Simulation summary

Task: estimate the DFT-LDA result for Sc replacing Fe (ScFe) (next to 4 Al and 4 Fe) in D03-ordered AlFe$_{3}$ (substituted fraction x = 1/24) (remark: doubtful: it includes the strain energy of another functional's geometry).
Answer: substitution energy E$_{sub}$ 0.71 eV

Q: What does HSE06+D3(BJ) give for Ca replacing Sb (CaSb) (3-fold site) in Sb$_{2}$AsS$_{2}$ (C2/m) (substituted fraction x = 1/12) (remark: doubtful: it includes the strain energy of another functional's geometry)?
A: The substitution energy E$_{sub}$ is -2.44 eV.

Task: estimate the r²SCAN+rVV10 result for B replacing C (BC) (next to 3 Ta and 3 W) in Mo$_{2}$WTaC$_{4}$ (P3m1) (substituted fraction x = 1/16).
Answer: substitution energy E$_{sub}$ 1.25 eV

Q: What does PBEsol+D3(BJ) give for As replacing Te (AsTe) (site 4 of 4) in ordered CdS$_{0.2}$Te$_{0.8}$ (Cm) (substituted fraction x = 1/12)?
A: The substitution energy E$_{sub}$ is 1.23 eV.